B3LYP-D4/C-PCM run on aqueous cleavage of the Ga-O bond of Ga(OH)2(H2O)-OZn(OH)(H2O)2 (a cluster model of an oxide of In, Ga, Zn or Sn, such as IGZO or ITO) by H2O2 (keeping its O-O bond), 3 additional explicit water molecules, 1 M etchant, pathway in which the metal first binds the incoming group (remark: this method missed its lab check; the metal has fewer neighbors than in many solids, so may react far more easily than its film; the metal may hold too few waters; ωB97M-V's barriers on metals are below measured ones; forms with a further bridge, which can be much lower, were left out) finished: Gibbs energy rise at 25 °C (between the two points that set ωB97M-V's barrier) = 57.3 kJ/mol
B3LYP-D4/C-PCM run on the aqueous cleavage of the Si-Cl bond of SiCl3-Cl by F⁻, 3 further explicit waters, etchant at 1 mol/L, associative path (remark: this method missed its lab check; rough, as its top isn't a saddle) finished: Gibbs energy rise at 25 °C (between the two points that set ωB97M-V's barrier) = 41.2 kJ/mol
B3LYP-D4/C-PCM run on Ge–Ge bond oxidation in GeH2(OH)-GeH3 (a germanium cluster model) by H2O2 in aqueous solution, stepwise oxidation mechanism, 3 additional explicit waters, etchant concentration 1 mol/L (remark: this method missed its lab check; ωB97M-V's barriers for Ge and SiGe are far above those from measured etch rates) finished: Gibbs energy rise at 25 °C (between the two points that set ωB97M-V's barrier) = 136.3 kJ/mol
B3LYP-D4/C-PCM run on wet-etch reaction in which aqueous HF2⁻ breaks the Si-Si bond of silicon modeled as a SiH2(SiH3)-SiH3 cluster, 3 additional explicit water molecules, 1 M etchant, associative mechanism (remark: this method missed its lab check; rough, as its top isn't a saddle) finished: Gibbs energy rise at 25 °C (between the two points that set ωB97M-V's barrier) = 129.6 kJ/mol